{"formula": "Si(110) covered by CdTe(110)", "xc": "r2SCAN+rVV10 with HSE06 band edges", "valence band step from the substrate to the film [eV]": -0.662, "conduction band step from the substrate to the film [eV]": -0.487, "experiment": "the interface of Si with CdTe: valence band offset 0.75 eV (Si's edge is the higher, amorphous Si on cleaved CdTe, photoemission), conduction band offset 0.42 eV (Si's edge is the higher, amorphous Si on cleaved CdTe, photoemission)"}
{"formula": "Si(110) covered by Na₃OCl(110)", "xc": "r2SCAN+rVV10 with HSE06 band edges", "valence band step from the substrate to the film [eV]": -0.698, "conduction band step from the substrate to the film [eV]": 1.85}
{"formula": "KNdTe₂(0001) covered by AgCuS(100)", "xc": "r2SCAN+rVV10 with HSE06 band edges", "remark": "4f levels left out", "valence band step from the substrate to the film [eV]": -0.774, "conduction band step from the substrate to the film [eV]": -1.23}
{"formula": "Rb₂CaH₄(001) covered by cubic GaN(100)", "xc": "r2SCAN+rVV10 with HSE06 band edges", "valence band step from the substrate to the film [eV]": 2.49, "conduction band step from the substrate to the film [eV]": 1.07}
{"formula": "InN(0001)A covered by CrGeTe₃(0001), lattice match 2", "xc": "r2SCAN+rVV10 with HSE06 band edges", "valence band step from the substrate to the film [eV]": 1.47, "conduction band step from the substrate to the film [eV]": 1.44}
{"formula": "InP(110) covered by K₂PdCl₄(201)", "xc": "r2SCAN+rVV10 with HSE06 band edges", "valence band step from the substrate to the film [eV]": -2.33, "conduction band step from the substrate to the film [eV]": -0.668}
{"formula": "P3121 BaZnO2(01-12) on R-3m CuGaO2(01-12)", "xc": "r2SCAN+rVV10 with HSE06 band edges", "valence band step from the substrate to the film [eV]": -0.452, "conduction band step from the substrate to the film [eV]": 1.09}
{"formula": "HfO₂(010) [Pbca] covered by cubic BN(110), lattice match 4", "xc": "r2SCAN+rVV10 with HSE06 band edges", "valence band step from the substrate to the film [eV]": 2.75, "conduction band step from the substrate to the film [eV]": 2.53}
{"formula": "InS(010) covered by MoSe₂(0001)", "xc": "r2SCAN+rVV10 with HSE06 band edges", "valence band step from the substrate to the film [eV]": 1.21, "conduction band step from the substrate to the film [eV]": 0.723}
{"formula": "CaTiO₃(001) covered by Ga₂Se₃(010)", "xc": "r2SCAN+rVV10 with HSE06 band edges", "valence band step from the substrate to the film [eV]": 2.71, "conduction band step from the substrate to the film [eV]": 0.840}
{"formula": "Pnma LaAsTe(101) on Fm-3m NaBr(100)", "xc": "r2SCAN+rVV10 with HSE06 band edges", "valence band step from the substrate to the film [eV]": 3.16, "conduction band step from the substrate to the film [eV]": -1.72}
{"formula": "InP(110) covered by BaSnF₆(01-12)", "xc": "r2SCAN+rVV10 with HSE06 band edges", "valence band step from the substrate to the film [eV]": -5.57, "conduction band step from the substrate to the film [eV]": 0.802}